crystal & space group & system & theory & mean distance to the nearest neighbour [Å] & shortest distance from N to its first shell of neighbours [Å] & longest distance from N to its first shell of neighbours [Å] \\
\hline
cadmium cyanamide & R$\bar{3}$m & +3.6% shear deformation between [11$\bar{2}$0] and [0001] & HSE06 & 1.515 & 1.226 & 1.226 \\